DFT results

compound; symmetry; method; atomic volume [Å³/atom]
CaHoFe4Ge4; P4/mmm; PBE; 16.3